Calculated properties

r2SCAN meta-GGA run on Co₄Pd₄Zn in I4/mmm, #139 finished: mean atomic volume = 13.2 Å^3/atom
r2SCAN+rVV10 run on NbAsO₃ in P2₁, #4 finished: E_f = -2.23 eV atom⁻¹
r2SCAN meta-GGA run on Zn₃InN₃ in P4₂/nmc, #137 finished: E_f = -0.04 eV atom⁻¹
r2SCAN meta-GGA run on Ga₂V₄S₇ in R3m, #160 finished: calculated density = 3.94 g/cm^3, energy above the lowest-energy combination of other phases = 13 meV atom⁻¹, cohesive energy per atom = 4.60 eV atom⁻¹